DFT results

LDA run on Sc6As2PS3 (C2/m) finished: N(E) within ~0.4 eV of EF = 0.378 states/eV per atom
HSE run on Mg4ScAg3 (Im-3m) finished: N(E) within ~0.4 eV of EF = 0.384 states/eV per atom
HSE12 run on Y2ZrTaAs2 (Immm) finished: N(E) within ~0.4 eV of EF = 0.587 states/eV per atom, ΔE_mix vs. I4/mmm YZrAs and I4/mmm YTaAs = 16.77 meV atom⁻¹
rVV10 run on monoclinic ordered MoS0.5Se1.5 (C2/m) finished: N(E) within ~0.4 eV of EF = 0.555 states/eV per atom
LDA run on triclinic ZrTa4 (P-1) finished: N(E) within ~0.4 eV of EF = 1.389 states/eV per atom
vdW-DF2 run on PdB2O4 (C2/c), on the lattice of ZnB2O4 finished: N(E) within ~0.4 eV of EF = 0.339 states/eV per atom
HSEsol run on Mg4ZnCd3Hg4 (P-43m) finished: N(E) within ~0.4 eV of EF = 0.326 states/eV per atom
WC run on hexagonal Nb2TaC3 (P-6m2) finished: N(E) within ~0.4 eV of EF = 0.743 states/eV per atom
LAK run on cubic NiSi2 (Fm-3m) finished: N(E) within ~0.4 eV of EF = 0.264 states/eV per atom
vdW-DF3-opt2 run on BaSn2 (P63/mmc) finished: N(E) within ~0.4 eV of EF = 0.337 states/eV per atom
HISS+SOC run on monoclinic Ta2Y4LaO12 (Cm) (remark: doubtful: a missing or small moment may come from starting with too little spin, or none) finished: N(E) within ~0.4 eV of EF = 0.064 states/eV per atom
r²SCAN run on TaNbV (Imma) finished: N(E) within ~0.4 eV of EF = 1.030 states/eV per atom, highest Γ-point phonon frequency of the simulation cell = 368.1 cm⁻¹, ΔE_mix vs. Fd-3m TaV2 and Fd-3m TaNb2 = 26.87 meV atom⁻¹
r2SCAN+D3(BJ)-ATM run on Ti6AgIn (Pm-3) finished: N(E) within ~0.4 eV of EF = 1.097 states/eV per atom
HSE run on orthorhombic ordered Mg0.5Zn1.5YSi2 (Fmmm) finished: N(E) within ~0.4 eV of EF = 0.239 states/eV per atom, highest Γ-point phonon frequency of the simulation cell = 487.7 cm⁻¹
r²SCAN run on orthorhombic Ti2HfC2 (Immm) finished: N(E) within ~0.4 eV of EF = 0.475 states/eV per atom, highest Γ-point phonon frequency of the simulation cell = 649.4 cm⁻¹
HSE run on SbRuO3 (R3c), on the lattice of SbCrO3 finished: N(E) within ~0.4 eV of EF = 0.316 states/eV per atom, highest Γ-point phonon frequency of the simulation cell = 549.3 cm⁻¹